First-principles data

According to r2SCAN, monoclinic In$_{2}$Al$_{3}$PAs$_{4}$ in Cm, No. 8 has a computed direct band gap of 1.561 eV.